| Compound | Case | Method | Remark | Magnetic moment of Y at rest (not at a saddle point) [μB] | Nearest-neighbor distance of Y in the relaxed structure [angstrom] |
|---|---|---|---|---|---|
| yttrium interstitial in amorphous Ti37Al27C36 | relaxation started from the biggest holes in the network, averaged over sites | DFT (r2SCAN) | a learned potential made the glass | 0.0 | 2.43 |